DFT results

Ti2GaC (#166) | r²SCAN | theoretical E_g 0.00 eV
Mo4Pd (#69) | GGA-PBEsol | theoretical E_g 0.00 eV
AlRh2Ni (#123) | PBEsol+DMFT | theoretical E_g 0.00 eV
RuIr5 (Cmmm), +3% biaxial strain in the (001) plane | HSE06 | theoretical E_g 0.00 eV